DFT results

## MgO(100) (clean surface), surface O atom (bonded to 5 Mg, and to Zn of the adsorbate; 0.1 Å above the adsorbate-free surface's top heavy atom) beside intact adsorbed ZnEt2, coverage 0.71 per nm²
PBEsol ΔSCF on r2SCAN+rVV10 geometries results
remark: its lab check passed, but had no case like this
core-level O 1s binding energy (from the vacuum level of the adsorbate-free surface, calibrated to one measured line): 534.23 eV
core-level O 1s binding-energy shift (relative to the substrate's own line): 0.19 eV

## amorphous InGaZnO4, Ga atom (bonded to 4 O; 2.32 Å from the defect) at an O vacancy holding two H (charge +2; as one H on metal and a hydroxyl; the missing O was bonded to 3 In and 1 Ga; nearest metals In at 2.1 Å, In at 2.2 Å, Ga at 2.3 Å, In at 2.4 Å and Ga at 3.4 Å)
LAK on r2SCAN geometries results
remark: such values missed their lab check; a learned potential made the glass
quadrupole coupling C_Q of ⁷¹Ga: -23.3 MHz

## an O vacancy holding one H in amorphous Ga-Zn oxide (Ga:Zn = 5:1), charge 0, with H bonded to Ga at 1.69 Å, Ga at 1.78 Å, Ga at 2.10 Å, and 2.46 Å from the nearest O
r2SCAN results
remark: a learned potential made the glass
Bader charge of H: -0.45 e

## gaseous SiHCl2⁺, singlet, cation of: dichlorosilyl radical
ωB97X-D3(BJ) results
zero-point energy: 0.328 eV

## gas-phase dissociation RhCp(N2) → Rh(N2) + Cp
r2SCAN-D4//ωB97X-D3(BJ) results
remark: not checked against measurements; a ground state's spin is unsure
bond dissociation energy at 0 K: 3.30 eV

## BN (F-43m), interstitial Cu, charge -1, no free-carrier scattering
PBEsol (partly with r2SCAN force constants) + T-matrix and Boltzmann transport results
remark: the same calculation in r2SCAN missed its lab check on dopants that give free carriers; the defect's scattering is probably a little low; rough, as it's largely extrapolated to long waves; from a small supercell, whose images affect the defect strongly
lattice thermal conductivity at 300 K (1e21 defects/cm³): 73.9 W/(m K)

## the gas-phase dissociative ionization e⁻ + Hf(CF3)(OMe)3 → Hf(CF3)(OMe)2 + OCH3⁺ (rearranged) + 2 e⁻
B2GP-PLYP-D3(BJ)//ωB97X-D3(BJ) results
remark: not checked against measurements
thermochemical threshold energy at 0 K: 12.71 eV

## gas-phase reaction ScCl3 + H2O → ScCl2(OH) + HCl
ωB97M(2)//ωB97M-V results
remark: not checked against measurements; the saddle lies below the separated products; the reactants first form a complex; a lower saddle may have been missed; the barrier from the reactants' complex may be much higher
activation enthalpy at 298 K (one step, from separated reactants): -31.7 kJ/mol

## ferroelectric orthorhombic hafnium dioxide, F<sub>O</sub>-V<sub>O</sub> complex, in the lowest form on its migration path
r2SCAN results
remark: the pair may not be bound; a rival form or path lies close; not checked against measurements
lowest principal value of the elastic dipole (positive if it expands the crystal) (charge +3, Fermi level at the valence band top): -3.7 eV
middle principal value of the elastic dipole (positive if it expands the crystal) (charge +3, Fermi level at the valence band top): 4.7 eV
highest principal value of the elastic dipole (positive if it expands the crystal) (charge +3, Fermi level at the valence band top): 7.4 eV

## amorphous SiO2 with 4.1 OH per nm², reaction O-H* + MoO2Cl2 → O-MoO2Cl* + HCl at a full inhibitor layer of aniline (bound by aniline + OH* → C6H6N* + H2O; 3.4 per nm²), 1.45 nm² cell
rev-vdW-DF2//r2SCAN+rVV10 results
remark: not checked against measurements; one patch of a glass that a learned potential made; the slab has a lower form
transition-state energy (relative to the separated reactants): 1.27 eV
activation barrier (from the adsorbed state): 1.77 eV
reaction energy (from the separated reactants to the adsorbed products): 0.03 eV
reaction energy (from the separated reactants to the separated products): 0.37 eV

## Nb (Im-3m), I on Nb's site
PBEsol + defect scattering theory results
residual resistivity in the dilute limit: 5.69 μΩ cm per at.%

## an O vacancy near the interface of amorphous Al2O3 on amorphous InGa3Zn2O8, 1.7 Å into the amorphous InGa3Zn2O8 from interface 2, total charge +2, reaction: H in the O vacancy + H on a nearby anion → the vacancy + H2
HSE06 results
remark: one path at one site in one model; an end point may not be fully relaxed; may include a change elsewhere in the stack; the reactants have a lower arrangement; not checked against measurements
forward barrier: 0.10 eV
reaction energy (final less initial state): -0.70 eV